Simulation summary

## K$_{4}$CeAc$_{3}$O$_{8}$ [R$\bar{3}$m, #166]
r2SCAN+U shifted to the HSE06 gap results
long-wavelength limit of the optical refractive index n$_{∞}$: 1.81
ε$_{inf}$: 3.27
n at 589 nm: 1.84
zero-frequency electronic birefringence Δn(0): 0.076
birefringence (λ = 589 nm): 0.082
photon energy hν at the 1 per micron onset of direct absorption: 4.13 eV

## Bi2Cu2ZrO4Se2 [I4/mmm]
r2SCAN shifted to the HSE06 gap results
long-wavelength limit of the optical refractive index n$_{∞}$: 3.16
ε$_{inf}$: 9.98
n at 589 nm: 3.88
zero-frequency electronic birefringence Δn(0): 0.002
birefringence (λ = 589 nm): 0.017
photon energy hν at the 1 per micron onset of direct absorption: 1.51 eV

## Rb$_{4}$TlCl$_{5}$ [I4/m, #87]
r2SCAN+rVV10 shifted to the HSE06 gap results
long-wavelength limit of the optical refractive index n$_{∞}$: 1.66
ε$_{inf}$: 2.75
n at 589 nm: 1.69
zero-frequency electronic birefringence Δn(0): 0.010
birefringence (λ = 589 nm): 0.014
ν$_{d}$: 31

## C$_{12}$H$_{11}$NO$_{7}$ [P$\bar{1}$, #2]
r2SCAN+rVV10 shifted to the HSE06 gap results
long-wavelength limit of the optical refractive index n$_{∞}$: 1.73
ε$_{inf}$: 2.98
n at 589 nm: 1.78
zero-frequency electronic birefringence Δn(0): 0.294
birefringence (λ = 589 nm): 0.372
ν$_{d}$: 17

## ordered RbI$_{0.8}$Cl$_{0.2}$ [Immm, #71]
r2SCAN+rVV10 shifted to the HSE06 gap results
long-wavelength limit of the optical refractive index n$_{∞}$: 1.68
ε$_{inf}$: 2.81
n at 589 nm: 1.71
zero-frequency electronic birefringence Δn(0): 0.004
birefringence (λ = 589 nm): 0.005
ν$_{d}$: 29

## CaTbCuSe$_{2}$S [Cmcm, #63]
r2SCAN shifted to the HSE06 gap results
long-wavelength limit of the optical refractive index n$_{∞}$: 2.61
ε$_{inf}$: 6.82
n at 589 nm: 2.83
zero-frequency electronic birefringence Δn(0): 0.050
birefringence (λ = 589 nm): 0.052
photon energy hν at the 1 per micron onset of direct absorption: 2.52 eV

## ZnNiF$_{6}$ [R$\bar{3}$, #148]
r2SCAN+U shifted to the HSE06 gap results
long-wavelength limit of the optical refractive index n$_{∞}$: 1.93
ε$_{inf}$: 3.74
n at 589 nm: 2.05
zero-frequency electronic birefringence Δn(0): 0.038
birefringence (λ = 589 nm): 0.049
ν$_{d}$: 10

## YSeF [R-3m]
r2SCAN shifted to the HSE06 gap results
long-wavelength limit of the optical refractive index n$_{∞}$: 2.23
ε$_{inf}$: 4.99
n at 589 nm: 2.36
zero-frequency electronic birefringence Δn(0): 0.134
birefringence (λ = 589 nm): 0.137
ν$_{d}$: 12

## Ba2ZrS4 [Pnma]
r2SCAN+rVV10 shifted to the HSE06 gap results
long-wavelength limit of the optical refractive index n$_{∞}$: 2.27
ε$_{inf}$: 5.15
n at 589 nm: 2.39
zero-frequency electronic birefringence Δn(0): 0.090
birefringence (λ = 589 nm): 0.105
ν$_{d}$: 13

## C$_{14}$H$_{12}$Br$_{2}$O$_{2}$ [P$\bar{1}$, #2]
r2SCAN+rVV10 shifted to the HSE06 gap results
long-wavelength limit of the optical refractive index n$_{∞}$: 1.88
ε$_{inf}$: 3.54
n at 589 nm: 1.96
zero-frequency electronic birefringence Δn(0): 0.468
birefringence (λ = 589 nm): 0.568
ν$_{d}$: 13

## ZnIn$_{4}$P$_{4}$S [R3m, #160]
r2SCAN+rVV10 shifted to the HSE06 gap results
long-wavelength limit of the optical refractive index n$_{∞}$: 2.88
ε$_{inf}$: 8.31
n at 589 nm: 3.21
zero-frequency electronic birefringence Δn(0): 0.009
birefringence (λ = 589 nm): 0.067
photon energy hν at the 1 per micron onset of direct absorption: 1.51 eV

## CsAgUS3 [Cmcm]
r2SCAN+rVV10 shifted to the HSE06 gap results
long-wavelength limit of the optical refractive index n$_{∞}$: 2.28
ε$_{inf}$: 5.21
n at 589 nm: 2.46
zero-frequency electronic birefringence Δn(0): 0.285
birefringence (λ = 589 nm): 0.462
photon energy hν at the 1 per micron onset of direct absorption: 2.46 eV

## Ca2CoSbO6 [P21/m]
r2SCAN+U shifted to the HSE06 gap results
long-wavelength limit of the optical refractive index n$_{∞}$: 2.09
ε$_{inf}$: 4.37
n at 589 nm: 2.20
zero-frequency electronic birefringence Δn(0): 0.239
birefringence (λ = 589 nm): 0.351
ν$_{d}$: 11

## Tutton's salt Rb$_{2}$Cr(SO$_{4}$)$_{2}$·6H$_{2}$O
r2SCAN+U shifted to the HSE06 gap results
long-wavelength limit of the optical refractive index n$_{∞}$: 1.49
ε$_{inf}$: 2.23
n at 589 nm: 1.50
zero-frequency electronic birefringence Δn(0): 0.013
birefringence (λ = 589 nm): 0.013
ν$_{d}$: 82

## K4PuO5 [P-1]
r2SCAN shifted to the HSE06 gap results
long-wavelength limit of the optical refractive index n$_{∞}$: 1.88
ε$_{inf}$: 3.54
n at 589 nm: 2.05
zero-frequency electronic birefringence Δn(0): 0.203
birefringence (λ = 589 nm): 0.520
photon energy hν at the 1 per micron onset of direct absorption: 2.37 eV

## Y$_{2}$Br$_{2}$Cl [C2/m, #12]
r2SCAN+rVV10 shifted to the HSE06 gap results
long-wavelength limit of the optical refractive index n$_{∞}$: 2.76
ε$_{inf}$: 7.61
n at 589 nm: 3.05
zero-frequency electronic birefringence Δn(0): 0.234
birefringence (λ = 589 nm): 1.832
photon energy hν at the 1 per micron onset of direct absorption: 1.31 eV

## rhombohedral chromium(III) chloride [R$\bar{3}$, #148]
r2SCAN+U+rVV10 shifted to the HSE06 gap results
long-wavelength limit of the optical refractive index n$_{∞}$: 1.99
ε$_{inf}$: 3.98
n at 589 nm: 2.06
zero-frequency electronic birefringence Δn(0): 0.076
birefringence (λ = 589 nm): 0.089
ν$_{d}$: 20
experiment: CrCl3 (C2/m): refractive index = 2 (at 589 nm, only one index listed)

## LaCeAg2O2Te2 [P4mm]
r2SCAN shifted to the HSE06 gap results
long-wavelength limit of the optical refractive index n$_{∞}$: 2.54
ε$_{inf}$: 6.47
n at 589 nm: 2.69
zero-frequency electronic birefringence Δn(0): 0.059
birefringence (λ = 589 nm): 0.073
photon energy hν at the 1 per micron onset of direct absorption: 2.51 eV

## AgMnSe$_{2}$ [Pm, #6]
r2SCAN shifted to the HSE06 gap results
long-wavelength limit of the optical refractive index n$_{∞}$: 3.38
ε$_{inf}$: 11.4
n at 589 nm: 3.74
zero-frequency electronic birefringence Δn(0): 0.604
birefringence (λ = 589 nm): 0.567
photon energy hν at the 1 per micron onset of direct absorption: 1.22 eV

## Cu6SnO8 [Fm-3m]
r2SCAN shifted to the HSE06 gap results
long-wavelength limit of the optical refractive index n$_{∞}$: 2.30
ε$_{inf}$: 5.29
n at 589 nm: 2.53
photon energy hν at the 1 per micron onset of direct absorption: 2.49 eV
theoretical blueshift of the absorption onset from the bandgap: 0.00 eV
photon energy hν at the 10 per micron onset of direct absorption: 2.86 eV

## rhodium tetrafluoride [Fdd2, #43]
r2SCAN shifted to the HSE06 gap results
long-wavelength limit of the optical refractive index n$_{∞}$: 2.04
ε$_{inf}$: 4.15
n at 589 nm: 3.37
zero-frequency electronic birefringence Δn(0): 0.173
birefringence (λ = 589 nm): 1.695
photon energy hν at the 1 per micron onset of direct absorption: 2.08 eV

## Na$_{2}$BaCaBr$_{6}$ [R3, #146]
r2SCAN+rVV10 shifted to the HSE06 gap results
long-wavelength limit of the optical refractive index n$_{∞}$: 1.73
ε$_{inf}$: 2.98
n at 589 nm: 1.76
zero-frequency electronic birefringence Δn(0): 0.010
birefringence (λ = 589 nm): 0.011
ν$_{d}$: 34

## Fr$_{2}$AgInF$_{6}$ [Fm$\bar{3}$m, #225]
r2SCAN shifted to the HSE06 gap results
long-wavelength limit of the optical refractive index n$_{∞}$: 1.61
ε$_{inf}$: 2.58
n at 589 nm: 1.62
ν$_{d}$: 63
photon energy hν at the 1 per micron onset of direct absorption: 5.21 eV
theoretical blueshift of the absorption onset from the bandgap: 1.10 eV

## CrOF [P21/m]
r2SCAN+U shifted to the HSE06 gap results
long-wavelength limit of the optical refractive index n$_{∞}$: 1.86
ε$_{inf}$: 3.45
n at 589 nm: 1.90
zero-frequency electronic birefringence Δn(0): 0.044
birefringence (λ = 589 nm): 0.039
ν$_{d}$: 25